Calculations on tetragonal NaAlS2 [I4/mcm, #140] with DFT-r2SCAN yield a net moment of 0.00 μB/atom.